[r²SCAN+rVV10] Tl5NpS4 in C2/m, 237Np Mössbauer spectrum: isomeric shift of Np referred to NpAl₂ = 17 mm/s
[r²SCAN+rVV10] Sn₂NpK₃S₆ in C2/m, no. 12, 237Np Mössbauer spectrum: isomeric shift of Np referred to NpAl₂ = -5 mm/s
[r2SCAN meta-GGA] Np₂MnLiO₈ in Cmmm, no. 65, 237Np Mössbauer spectrum: isomeric shift of Np referred to NpAl₂ = -54 mm/s
[r2SCAN meta-GGA] NpMgSr₂S₅ in Cmc2₁, no. 36, 237Np Mössbauer spectrum: isomeric shift of Np referred to NpAl₂ = -3 mm/s
[r2SCAN meta-GGA] NpPN in Cmcm, no. 63, 237Np Mössbauer spectrum: isomeric shift of Np referred to NpAl₂ = -9 mm/s
[r2SCAN meta-GGA] Cs5Np2F12 in P-1, 237Np Mössbauer spectrum: isomeric shift of Np referred to NpAl₂ = 15 mm/s
[r²SCAN+rVV10] RbLiNpSe3 in Cmcm, 237Np Mössbauer spectrum: isomeric shift of Np referred to NpAl₂ = 0.00 mm/s
[r²SCAN+rVV10] Np₂Tl₃LiTe₆ in C2/m, no. 12, 237Np Mössbauer spectrum: isomeric shift of Np referred to NpAl₂ = 4 mm/s
[r2SCAN meta-GGA] FeNpO4 in P21/c, 237Np Mössbauer spectrum: isomeric shift of Np referred to NpAl₂ = -55 mm/s
[r2SCAN meta-GGA] AmNp₂O₆ in P-3m1, no. 164, 237Np Mössbauer spectrum: isomeric shift of Np referred to NpAl₂ = -9 mm/s
[r2SCAN meta-GGA] HfNpK₂O₆ in Fm-3m, no. 225, 237Np Mössbauer spectrum: isomeric shift of Np referred to NpAl₂ = -63 mm/s, electric quadrupole interaction parameter eQV_zz for neptunium = 0.00 mm/s
[r²SCAN+rVV10] neptunocene (C₁₆H₁₆Np), 237Np Mössbauer spectrum: isomeric shift of Np referred to NpAl₂ = 20 mm/s
[r2SCAN meta-GGA] NpPaLi₂O₆ in R-3, no. 148, 237Np Mössbauer spectrum: isomeric shift of Np referred to NpAl₂ = -38 mm/s
[r2SCAN meta-GGA] NpHgRb₂Br₆ in R3, no. 146, 237Np Mössbauer spectrum: isomeric shift of Np referred to NpAl₂ = -1 mm/s
[r²SCAN+rVV10] NpNa₂I₆ in R-3, no. 148, 237Np Mössbauer spectrum: isomeric shift of Np referred to NpAl₂ = 1 mm/s
[r²SCAN+rVV10] Np₂YTl₃Se₆ in C2/m, no. 12, 237Np Mössbauer spectrum: isomeric shift of Np referred to NpAl₂ = 22 mm/s